Fe4Ir4Mn4AlGa3 [P-43m]; DFT-r2SCAN; ΔEf -0.35 eV atom⁻¹
VW₂GeSi₅ [I4mm]; DFT-HSE06 (remark: doubtful: it includes the strain energy of another functional's geometry); ΔEf -0.34 eV atom⁻¹
Mg₂La₃Pt₂AuIn [Amm2]; DFT-HSE06 (remark: doubtful: it includes the strain energy of another functional's geometry); ΔEf -0.95 eV atom⁻¹
barium orthosilicate (Ba₂SiO₄) [P2₁/m]; DFT-PBEsol; ΔEf -3.01 eV atom⁻¹; vs experiment: Ba2SiO4 (Pnma): formation enthalpy -544.8 kcal/mol
Al4Te3SSe2 [Cm]; DFT-PBEsol; ΔEf -0.58 eV atom⁻¹
CsKNH₅ [Cm]; DFT (LDA); ΔEf -0.40 eV atom⁻¹
trivanadium tetrasulfide (V₃S₄) [C2/m]; SCAN+rVV10 (remark: not the ground state; doubtful: it includes the strain energy of another functional's geometry); ΔEf -1.25 eV atom⁻¹
Zr₂NiP₂ [P6₃/mmc]; DFT-r2SCAN; ΔEf -1.43 eV atom⁻¹
NbNi₃ [R3̄m]; r²SCAN+rVV10; ΔEf -0.24 eV atom⁻¹; vs experiment: NbNi3 (δ): formation enthalpy -130 kJ/mol
Cu₄In₂SnBi [Pmm2]; DFT-r2SCAN; ΔEf 0.02 eV atom⁻¹
Ti₄CuPt₃Al₈ [I4/mmm]; DFT-PBEsol; ΔEf -0.63 eV atom⁻¹
Cu2MoBr6 [R-3]; rVV10; ΔEf -0.67 eV atom⁻¹